Computed values

DFT (r2SCAN) run on Ba1 O3 V1 in P6_3/mmc, #194 finished: density = 5.74 g/cm³, energy above competing phases = 114 meV/atom, cohesive energy = 5.96 eV/atom
DFT (r2SCAN) run on H1 O5 P1 V1 in C2/c, #15 finished: density = 3.31 g/cm³, energy above competing phases = -7 meV/atom, cohesive energy = 5.31 eV/atom
r2SCAN+rVV10 run on H1 Na1 O4 U1 in R3m, #160 finished: density = 6.88 g/cm³, energy above competing phases = 82 meV/atom, cohesive energy = 5.51 eV/atom
optB86b-vdW run on Ca3 I5 In1 Sn1 in P3m1, #156 finished: density = 4.20 g/cm³